We ran r²SCAN on an In atom (neighbours O at 2.02, 2.11, 2.17, 2.17 and 2.39 Å; nearest metal In at 3.14 Å; 4.36 Å from the defect) at an O vacancy holding one H (charge 0; as H on metal; the missing O was bonded to 3 In and 1 Zn; nearest metals Ga at 1.7 Å, In at 1.8 Å, In at 2.3 Å, Zn at 2.9 Å and In at 3.6 Å) in a-InGaZnO (In:Ga:Zn = 2:1:1) (remark: a learned potential made the glass; this form is never the stable one in HSE06) and found that its s-channel spin population in the atom's projector augmented-wave sphere is 0.004 electrons, its p spin population ρp inside the atom's PAW sphere is 0.001 electrons and its d contribution to the atomic spin moment inside the PAW sphere is 0.001 electrons. When the reaction [WO₃(OH)]⁻ + H₂O₂ ⇌ [WO₂(O₂)(OH)]⁻ + H₂O in aqueous solution (ligand, in any protonation state: peroxide) is calculated with PBE0-D3(BJ)/SMD//B3LYP-D4 with no outer waters (remark: not checked against measurements, and ωB97M-V/SMD's mean absolute error on binding constants is 8.1 log units), the common logarithm of the reaction equilibrium constant at 25 °C is 4.3. We ran PBE0-D3(BJ)//ωB97X-D3(BJ) on the gas-phase dissociative electron attachment e⁻ + InClBr → InBr + Cl⁻ (remark: not checked against measurements) and found that its thermodynamic threshold (T = 0 K) is -1.54 eV. We ran HSE on Se_S point defect in suspended monolayer 1T-PtS₂ (remark: a hybrid suits the metal reservoir poorly; a lower bound, as the guest's own compounds aren't counted; not checked against measurements) and found that its E_f(q = 0), Pt-rich, μ_Se = μ(solid Se) is -0.73 eV and its E_f(q = 0), S-rich, μ_Se = μ(solid Se) is -0.01 eV. When MoF6 adsorbed on a full inhibitor layer of butylphosphonic acid (bound by BuPO3H2 + OH* → PC4H10O3* + H2O; 3.4 per nm²) on amorphous SiO₂ surface with an OH density of 4.1 nm⁻² (supercell area of 1.45 nm²) is calculated with HSE06-D3(BJ)//r²SCAN+rVV10 (remark: not checked against measurements; one patch of a glass that a learned potential made; the slab has a lower form), the adsorption energy of the intact molecule, negative when bound is -0.63 eV. When the reaction BuSH → SBu* + H* (by S-H scission, opening one of the surface's Si-Si bonds; BuSH = butanethiol) on silicon (100)-(2×1) surface in which every dimer carries one OH group and one hydrogen atom (OH always on the same side of the row) (surface cell area 1.18 nm², p = 10 Pa) is calculated with transition-state theory on rev-vdW-DF2//r²SCAN+rVV10 (remark: this method missed its lab check on sticking probabilities; the product can fall back, so it assumes a further step that takes 1 s; with estimated vibrations), the log10 of the net rate per site in s⁻¹ at 150 °C, ignoring competing reactions is -13.1, the log10 of the net rate per site in s⁻¹ at 250 °C, ignoring competing reactions is -11.7, the log10 of the net rate per site in s⁻¹ at 350 °C, ignoring competing reactions is -12.1 and the log10 of the net rate per site in s⁻¹ at 450 °C, ignoring competing reactions is -12.5. When the reaction HfCp(NMe2)3 → C11H22HfN3* + H* (by C-H scission, with the H going to the surface's N; HfCp(NMe2)3 = (cyclopentadienyl)tris(dimethylamido)hafnium) on bare TiN(100) slab (supercell area of 1.16 nm²) is calculated with RPBE//r²SCAN+rVV10 (remark: r2SCAN+rVV10 missed its lab check on barriers; crowded by its periodic images), the surface reaction barrier starting from the adsorbed state is 1.36 eV and the apparent activation energy relative to the separated reactants is 3.04 eV. When an In atom (bonded to 5 O; to 6 O without the defect; 2.45 Å from the defect) at an O vacancy holding two H (charge +2; as one H on metal and a hydroxyl; the missing O was bonded to 2 In and 1 Ga; nearest metals Ga at 1.8 Å, In at 2.2 Å, In at 2.4 Å, Ga at 3.4 Å and Zn at 3.5 Å) in a-InGaZnO (In:Ga:Zn = 3:1:2) is calculated with r²SCAN (remark: such values missed their lab check, which had only other elements; a learned potential made the glass), the C_Q(¹¹⁵In) is -209 MHz and the ηQ is 0.32. When an unsupported 6-cation-layer HfO₂ (101) slab cleaved from the tetragonal P42/nmc phase (indexed on a 3.6 × 3.6 × 5.2 Å cell, 1×2 cell, bare, doped with 1 Si for Hf per 89 Å² cell, dopants in the outermost cation layer) is calculated with one-shot HSE06 on r²SCAN+rVV10 orbitals and geometries (remark: the same calculation in r2SCAN+rVV10 missed its lab check; the doped film is only metastable), the E_seg (vs. middle of the slab, negative = favorable) is -0.466 eV per Si. When the gas-phase dissociative electron attachment e⁻ + MoO2FCl → MoO2F + Cl⁻ is calculated with r²SCAN-D4//ωB97X-D3(BJ) (remark: not checked against measurements), the thermodynamic threshold (T = 0 K) is 0.86 eV. We ran r²SCAN+rVV10 on the band of the C-H stretch of CH3 bonded to N (the highest in wavenumber of 3 such; 3 modes per cell) at the reacting site after the step N-H* + Hf(NMe2)4 → N-Hf(NMe2)3* + HNMe2 on saturated AlN(101̄0) with one Al–NH₂ bond per topmost Al and one N–H bond per topmost N (simulation cell of 0.9 nm²) (remark: not checked against measurements; noisy force constants; the product may have lower forms) and found that its absolute IR intensity A per cell (E-field perpendicular to the surface) is 3.4 km/mol. When monoclinic (P21/c) Hf0.5Zr0.5O2 with Al on 6.25% of the cation sites and compensating vacancies on 1.56% of the O sites (stress-free, one quasi-random Hf15Zr15Al2O63 cell) is calculated with r²SCAN (remark: not checked against measurements), the pseudocubic lattice parameter, shortest axis is 5.131 Å, the pseudocubic lattice parameter bpc, with apc ≤ bpc ≤ cpc is 5.161 Å and the longest cell edge in the pseudocubic setting is 5.314 Å.